Relaxed structures from a DFT study of B on Al's site next to Mg on Al's site in AlN (P63mc)

They can include metastable forms, forms that only their symmetry keeps from distorting, and reference structures, such as a clean host or a free molecule. Many lattices were held, and may come from another functional. Learned potentials proposed many of the starting structures, and made any amorphous part.

A supercell with the defect (34 Al, 1 B, 1 Mg and 36 N atoms, charge -1), relaxed in r2SCAN:
72
Lattice="-7.7678 -2.6908 -4.9789 7.7678 2.6908 -4.9789 4.6607 -8.0725 4.9789" pbc="T T T"
N -1.561 -0.908 -8.051
N 1.555 -0.889 -8.058
Al 0.008 -1.795 -7.473
N 0.012 -1.789 -5.571
N 3.118 -1.772 -5.589
N 4.674 0.897 -5.611
N 1.506 -4.479 -5.542
N 4.659 -4.486 -5.54
N -1.725 -4.387 -5.506
N -3.086 -1.952 -5.498
Al 1.551 -6.272 -4.971
Al 4.661 -6.277 -4.971
B -3.147 -3.562 -4.966
Al -0.065 -3.574 -4.974
Al 3.092 -3.57 -4.988
Al -1.552 -0.939 -4.968
Al 1.571 -0.905 -4.971
Al 4.66 -0.889 -4.993
Al 6.23 1.788 -4.984
N -3.115 -3.577 -3.275
N -1.554 -6.284 -3.074
N 1.558 -6.284 -3.08
N 4.658 -6.291 -3.079
N 7.763 -6.274 -3.074
N -0.011 -3.575 -3.088
N 3.107 -3.561 -3.054
N 6.221 -3.561 -3.081
N -1.537 -0.898 -3.072
N 1.574 -0.902 -3.063
N 4.673 -0.884 -3.12
N 7.747 -0.903 -3.065
N -4.665 -6.282 -2.951
Al -1.579 -4.472 -2.554
Al -3.12 -7.173 -2.472
Al 0.003 -7.178 -2.486
Al 3.104 -7.182 -2.482
Al 6.214 -7.176 -2.476
Al -4.645 -4.485 -2.532
Al 1.54 -4.482 -2.479
Al 4.67 -4.488 -2.483
Al 7.764 -4.473 -2.486
Al -3.103 -1.81 -2.548
Al 0.019 -1.795 -2.478
Al 6.177 -1.771 -2.452
Al 9.319 -1.786 -2.476
Al 3.159 -1.752 -2.438
Al 4.669 0.86 -2.449
N -1.561 -9.847 -0.591
N 0.004 -7.218 -0.584
N 3.099 -7.208 -0.581
N 6.232 -7.194 -0.578
N 4.763 -4.559 -0.633
N -1.584 -4.476 -0.638
N 1.458 -4.533 -0.621
N 7.767 -4.459 -0.583
N 10.875 -4.484 -0.587
N 0.049 -1.789 -0.576
N 3.302 -1.549 -0.552
Al 0.015 -9.016 0.007
Al -1.549 -6.272 -0.008
Al 1.547 -6.276 -0.003
Al 4.671 -6.286 -0.003
Al 7.779 -6.271 -0.007
Al -0.012 -3.606 -0.007
Al 6.175 -3.565 -0.001
Mg 3.138 -3.546 -0.014
Al 1.628 -0.866 0.004
N 1.555 -6.28 1.906
N 4.666 -6.283 1.905
N 7.79 -6.288 1.908
Al 3.109 -7.174 2.489
Al 6.22 -7.174 2.493

A supercell with the defect (34 Al, 1 B, 1 Mg and 36 N atoms, charge -1), relaxed in HSE06:
72
Lattice="-7.7678 -2.6908 -4.9789 7.7678 2.6908 -4.9789 4.6607 -8.0725 4.9789" pbc="T T T"
N 1.556 -0.889 -8.058
N -1.561 -0.909 -8.05
Al 0.009 -1.795 -7.474
N 0.013 -1.789 -5.571
N 3.119 -1.771 -5.591
N 4.674 0.897 -5.612
N 1.503 -4.479 -5.541
N 4.659 -4.486 -5.538
N -1.734 -4.381 -5.502
N -3.085 -1.961 -5.494
Al 1.55 -6.272 -4.971
Al 4.661 -6.277 -4.971
B -3.139 -3.559 -4.966
Al -0.067 -3.573 -4.974
Al 3.092 -3.569 -4.989
Al -1.552 -0.941 -4.968
Al 1.572 -0.906 -4.972
Al 4.659 -0.888 -4.993
Al 6.231 1.787 -4.984
N -3.114 -3.576 -3.285
N -1.554 -6.284 -3.074
N 1.558 -6.284 -3.079
N 4.658 -6.292 -3.079
N 7.764 -6.274 -3.074
N -0.011 -3.575 -3.088
N 3.106 -3.561 -3.054
N 6.221 -3.56 -3.08
N -1.536 -0.898 -3.072
N 1.574 -0.902 -3.063
N 4.673 -0.884 -3.122
N 7.746 -0.903 -3.064
N -4.666 -6.281 -2.949
Al -1.579 -4.471 -2.556
Al -3.102 -1.811 -2.55
Al -3.12 -7.173 -2.471
Al 0.003 -7.178 -2.485
Al 3.104 -7.183 -2.482
Al 6.214 -7.176 -2.476
Al -4.643 -4.483 -2.535
Al 1.539 -4.482 -2.479
Al 4.67 -4.488 -2.484
Al 7.763 -4.473 -2.486
Al 0.019 -1.795 -2.478
Al 6.175 -1.77 -2.45
Al 9.319 -1.786 -2.475
Al 3.16 -1.752 -2.436
Al 4.669 0.858 -2.447
N -1.562 -9.847 -0.591
N 0.005 -7.22 -0.584
N 3.098 -7.21 -0.58
N 6.232 -7.194 -0.577
N 4.763 -4.559 -0.634
N -1.585 -4.476 -0.639
N 1.457 -4.534 -0.621
N 7.766 -4.458 -0.582
N 10.874 -4.484 -0.586
N 0.05 -1.789 -0.575
N 3.307 -1.545 -0.55
Al 0.016 -9.019 0.007
Al -1.548 -6.272 -0.008
Al 1.546 -6.276 -0.003
Al 4.671 -6.286 -0.004
Al 7.779 -6.271 -0.007
Al -0.013 -3.607 -0.008
Al 6.172 -3.564 -0.001
Mg 3.138 -3.544 -0.014
Al 1.632 -0.866 0.003
N 1.554 -6.28 1.906
N 4.666 -6.283 1.906
N 7.791 -6.289 1.91
Al 3.109 -7.174 2.489
Al 6.22 -7.174 2.492

A supercell with the defect (34 Al, 1 B, 1 Mg and 36 N atoms, charge -1), relaxed in PBEsol:
72
Lattice="-7.7678 -2.6908 -4.9789 7.7678 2.6908 -4.9789 4.6607 -8.0725 4.9789" pbc="T T T"
N 1.556 -0.888 -8.058
N -1.562 -0.909 -8.049
Al 0.009 -1.795 -7.474
N 0.013 -1.789 -5.572
N 3.12 -1.77 -5.594
N 4.674 0.898 -5.613
N 1.502 -4.479 -5.542
N 4.659 -4.486 -5.539
N -1.741 -4.377 -5.498
N -3.083 -1.968 -5.49
Al 1.551 -6.271 -4.972
Al 4.661 -6.277 -4.972
B -3.136 -3.56 -4.965
Al -0.069 -3.573 -4.976
Al 3.091 -3.568 -4.993
Al -1.553 -0.941 -4.968
Al 1.572 -0.906 -4.971
Al 4.659 -0.887 -4.993
Al 6.231 1.787 -4.983
N -3.113 -3.576 -3.291
N -1.553 -6.284 -3.073
N 1.559 -6.283 -3.079
N 4.658 -6.291 -3.078
N 7.764 -6.274 -3.073
N -0.011 -3.575 -3.088
N 3.105 -3.56 -3.058
N 6.22 -3.558 -3.08
N -1.536 -0.898 -3.071
N 1.575 -0.904 -3.062
N 4.672 -0.884 -3.121
N 7.744 -0.904 -3.063
N -4.666 -6.282 -2.951
Al -1.581 -4.47 -2.556
Al -3.102 -1.813 -2.55
Al -3.119 -7.174 -2.472
Al 0.004 -7.178 -2.485
Al 3.104 -7.183 -2.482
Al 6.214 -7.176 -2.475
Al -4.641 -4.481 -2.538
Al 1.54 -4.481 -2.481
Al 4.668 -4.487 -2.487
Al 7.762 -4.473 -2.486
Al 0.019 -1.796 -2.477
Al 9.317 -1.787 -2.477
Al 3.159 -1.754 -2.434
Al 6.174 -1.77 -2.447
Al 4.669 0.858 -2.443
N -1.561 -9.848 -0.592
N 0.006 -7.221 -0.582
N 3.098 -7.211 -0.579
N 6.232 -7.194 -0.575
N 4.759 -4.558 -0.634
N -1.585 -4.476 -0.64
N 1.46 -4.532 -0.619
N 7.764 -4.456 -0.582
N 10.874 -4.485 -0.585
N 0.051 -1.789 -0.573
N 3.311 -1.547 -0.547
Al 0.018 -9.021 0.006
Al -1.547 -6.271 -0.01
Al 1.547 -6.276 -0.002
Al 4.67 -6.287 -0.004
Al 7.779 -6.27 -0.007
Al -0.014 -3.606 -0.007
Al 6.172 -3.56 -0.001
Mg 3.137 -3.542 -0.013
Al 1.632 -0.868 0.002
N 1.554 -6.28 1.907
N 4.666 -6.283 1.906
N 7.792 -6.289 1.91
Al 3.109 -7.174 2.489
Al 6.221 -7.175 2.491

A supercell with the defect (34 Al, 1 B, 1 Mg and 36 N atoms, charge -1), relaxed in RPBE:
72
Lattice="-7.7678 -2.6908 -4.9789 7.7678 2.6908 -4.9789 4.6607 -8.0725 4.9789" pbc="T T T"
N 1.555 -0.889 -8.058
N -1.562 -0.909 -8.049
Al 0.009 -1.795 -7.474
N 0.013 -1.789 -5.572
N 3.12 -1.771 -5.593
N 4.674 0.898 -5.613
N 1.502 -4.479 -5.542
N 4.659 -4.486 -5.538
N -1.738 -4.38 -5.499
N -3.083 -1.964 -5.492
Al 1.551 -6.271 -4.972
Al 4.661 -6.277 -4.972
B -3.137 -3.561 -4.965
Al -0.068 -3.574 -4.976
Al 3.091 -3.568 -4.992
Al -1.553 -0.94 -4.969
Al 1.572 -0.906 -4.971
Al 4.659 -0.887 -4.993
Al 6.231 1.787 -4.984
N -3.113 -3.577 -3.287
N -1.553 -6.285 -3.073
N 1.559 -6.283 -3.078
N 4.658 -6.291 -3.078
N 7.764 -6.273 -3.073
N -0.011 -3.575 -3.088
N 3.105 -3.56 -3.056
N 6.22 -3.559 -3.081
N -1.536 -0.898 -3.07
N 1.575 -0.904 -3.062
N 4.672 -0.884 -3.122
N 7.744 -0.904 -3.063
N -4.666 -6.282 -2.953
Al -1.58 -4.471 -2.556
Al -3.119 -7.173 -2.472
Al 0.004 -7.178 -2.486
Al 3.104 -7.183 -2.482
Al 6.214 -7.176 -2.475
Al -4.642 -4.482 -2.536
Al 1.54 -4.481 -2.48
Al 4.669 -4.487 -2.486
Al 7.763 -4.473 -2.486
Al -3.102 -1.812 -2.55
Al 0.019 -1.796 -2.477
Al 9.318 -1.787 -2.477
Al 3.158 -1.754 -2.435
Al 6.175 -1.77 -2.448
Al 4.669 0.858 -2.444
N -1.561 -9.847 -0.592
N 0.006 -7.22 -0.582
N 3.098 -7.21 -0.579
N 6.232 -7.194 -0.575
N 4.758 -4.557 -0.633
N -1.585 -4.476 -0.64
N 1.461 -4.531 -0.618
N 7.764 -4.456 -0.582
N 10.874 -4.485 -0.585
N 0.051 -1.79 -0.573
N 3.308 -1.549 -0.548
Al 0.018 -9.02 0.006
Al -1.547 -6.271 -0.01
Al 1.547 -6.276 -0.003
Al 4.67 -6.286 -0.004
Al 7.779 -6.27 -0.007
Al -0.014 -3.606 -0.007
Al 6.173 -3.561 -0.001
Mg 3.136 -3.541 -0.015
Al 1.631 -0.868 0.002
N 1.555 -6.28 1.907
N 4.666 -6.283 1.906
N 7.792 -6.289 1.91
Al 3.109 -7.174 2.489
Al 6.221 -7.175 2.491
